[PBEsol] (110)-oriented tetragonal Au5Zn4Al surface (P4/mmm), 4.5-Å-thick slab: work function = 4.74 eV
[r2SCAN] (110)-oriented tetragonal Sr4Mg3Al surface (P4/mmm), 5.7-Å-thick slab: work function = 2.61 eV
[PBEsol] (11-20)-oriented hexagonal Nb2GaN surface (P63/mmc), 7.8-Å-thick slab: work function = 3.75 eV
[PBEsol] Cr2Pt6B, (111) film, about 14 Å thick (on the ordered crystal's own axes), with W for the outermost Cr: work function = 5.49 eV
[PBEsol] (11-20)-oriented rhombohedral Ge9C surface (R3m), 7.8-Å-thick slab: work function = 4.54 eV
[MS1] (110)-oriented cubic BaSrPdAg surface (F-43m), 16.2-Å-thick slab: work function = 2.09 eV
[WC] (11-20)-oriented rhombohedral In2TeSe surface (R-3m), 8.5-Å-thick slab (remark: doubtful): work function = 4.32 eV
[r2SCAN] (11-20)-oriented rhombohedral Sr2IrZn surface (R3m), 6.5-Å-thick slab: work function = 2.89 eV